First-principles data

formula  system  theory  remark  ΔE_seg for the most stable segregation site, bulk Rh substitutional reference (negative = attractive) [eV]
Ta-doped Σ3 (112)[11̄0] symmetric tilt grain boundary of fcc Rh  solute concentration at the boundary of 1 atom/0.71 nm²  DFT-PBEsol  the same calculation in r2SCAN missed its lab check  0.08